In$_{5}$BiSb$_{3}$As [R3m], (11$\bar{2}$3)-oriented surface; r2SCAN+rVV10; surface energy γ 0.52 J/m^2
YSi$_{2}$N$_{3}$ [Pnna]; PET-MAD, harmonic, on a structure that the potential relaxed and DFT didn't; frequency of the softest zone-centre optic mode with a machine-learning interatomic potential (negative when imaginary) 48 cm⁻¹; maximum phonon frequency at Γ from a machine-learned interatomic potential (no NAC) 971 cm⁻¹; phonon ω$_{min}$ over cell-doubling q (ML potential, < 0 if imaginary) 38 cm⁻¹; imaginary soft-mode frequency from an ML potential (most negative value, 0 if none) 0 cm⁻¹; maximum phonon frequency (machine-learning potential) 972 cm⁻¹; average vibrational frequency calculated with a machine-learned force field 463 cm⁻¹
Sc$_{2}$HfSi [I$\bar{4}$]; DFT (r2SCAN); mean atomic volume 20.7 Å³/atom
SbC$_{2}$N$_{2}$F$_{5}$ [Cmcm], (001)-oriented surface; r2SCAN+rVV10; surface energy γ 0.14 J/m^2
MgZrN2 [I41/amd]; AFQMC on cohesion (with the RPA's size correction); atomisation energy per atom calculated with AFQMC 5.92 eV atom⁻¹; relative correlation contribution to the cohesive energy 40 %
YNb$_{3}$C$_{3}$ [Pm$\bar{3}$m]; DFT (r2SCAN); density 6.93 g/cm³; formation energy ΔE$_{cp}$ relative to the most competing phases 400 meV/atom; cohesive energy per atom 6.85 eV atom⁻¹; DOS at the Fermi level 0.70 per eV per atom
Ba$_{4}$ZrN$_{4}$ [P$\bar{1}$]; DFT (r2SCAN); incompressibility 57 GPa
TaAu$_{2}$ [I4/mmm]; DFT (r2SCAN); theoretical E$_{g}$ 0.00 eV